First-principles data

According to r2SCAN, LaIrIn4 (Cmcm) has a width of the energy range where the principal components of Re ε differ in sign of 0.00 eV and an avg. Im ε_inter for λ from 800 to 2500 nm of 40. At the r2SCAN level, Sn4Au2Pd2Sr3 (Immm, No. 71) shows a width of the energy range where the principal components of Re ε differ in sign of 0.00 eV and an avg. Im ε_inter for λ from 800 to 2500 nm of 27. At the r2SCAN level, Al2Y3 (P4/mbm, No. 127) shows a width of the energy range where the principal components of Re ε differ in sign of 0.00 eV and an avg. Im ε_inter for λ from 800 to 2500 nm of 39. According to r2SCAN, Ga8Zn3Ca3 (Immm, No. 71) has a width of the energy range where the principal components of Re ε differ in sign of 0.00 eV and an avg. Im ε_inter for λ from 800 to 2500 nm of 41. At the r2SCAN level, PtPd2Ta (I-4m2, No. 119) shows a width of the energy range where the principal components of Re ε differ in sign of 0.00 eV and an avg. Im ε_inter for λ from 800 to 2500 nm of 13. At the r2SCAN level, Pt6YCa5 (Cmmm, No. 65) shows a width of the energy range where the principal components of Re ε differ in sign of 0.00 eV and an avg. Im ε_inter for λ from 800 to 2500 nm of 42. At the r2SCAN level, Rh12Si5 (I4/m) shows a width of the energy range where the principal components of Re ε differ in sign of 0.00 eV and an avg. Im ε_inter for λ from 800 to 2500 nm of 55. At the r2SCAN level, Pt2TiMg (P4/mmm, No. 123) shows a width of the energy range where the principal components of Re ε differ in sign of 0.00 eV and an avg. Im ε_inter for λ from 800 to 2500 nm of 47.